## hexagonal BiIn2Ni3 in No. 191, biaxially strained by +2.25% in the (0001) plane
DFT (LDA) results
N(E) within ~0.2 eV of EF: 0.686 states/eV per atom
ΔE vs. the undeformed cell: 11.69 meV/atom
mean in-plane stress (negative in compression): 4.753 GPa

## hexagonal PdSrO3 in No. 194
SevenNet-0 (machine-learned potential) results
softest optical mode frequency at q = 0 (negative if unstable): -90.05 cm⁻¹

## hexagonal Hf4C2AsS in No. 187
DFT-r2SCAN results
lattice constant a: 3.401 Å
unit-cell parameter c: 12.19 Å
mass density: 11.49 g/cm^3
average nearest-neighbor distance: 2.399 Å
minimum first-shell distance around C: 2.293 Å
distance from carbon to the furthest atom in its first coordination sphere: 2.319 Å

## rhombohedral Hg7Se6Te in No. 160
BEEF-vdW results
V/N: 32.8 Å^3/atom

## tetragonal GaNi3 in No. 139, under uniaxial strain of +0.75% in the [110] direction
HISS results
N(E) within ~0.2 eV of EF: 0.384 states/eV per atom
mean magnitude of the group velocity on the Fermi surface: 5.649 10⁵ m/s
ΔE vs. the undeformed cell: 0.265 meV/atom
uniaxial stress σ (positive in tension): 0.842 GPa

## monoclinic CuAuK4AsP in No. 8, at a pressure of 1 GPa
N12 results
hole effective mass mh* harmonically averaged over directions: 1.828 m₀

## Ti2MnRh2AuGa2 in P-4m2
HSE12+SOC results
V/N: 14.1 Å^3/atom

## cubic Ni7Ge in No. 225
DFT-r2SCAN results
formation enthalpy: -0.10 eV atom⁻¹